Computed values

Si, fluorine interstitial defect adjacent to a zinc substitutional, ground-state configuration in each charge state | HSE (remark: the spin is unsure; a charge isn't stable at this strain) | defect level E(+1/0) − E_v in the most stable orientation, uniaxially stressed along [110] to -1% strain: -0.029 eV